Task: estimate the r2SCAN result for Hf6FePt2 in Amm2.
Answer: bandwidth of hyperbolic dispersion 0.00 eV and mean imaginary part of the interband dielectric function from 800 to 2500 nm 53

Q: What does r2SCAN+rVV10 give for TaP2NCl12 in C2/c?
A: The V/N is 26 Å3/atom.

Q: What does r2SCAN+U give for Li2Cr2(HPO4)3(PO4) in P1?
A: The shortest H–O bond length is 0.98 Å, the shortest P–O bond length is 1.51 Å, the shortest Cr–O bond length is 1.90 Å and the shortest Li–O bond length is 1.91 Å.

Q: What does r2SCAN+rVV10 give for Fr2GdAgCl6 in Fm-3m?
A: The V/N is 31 Å3/atom.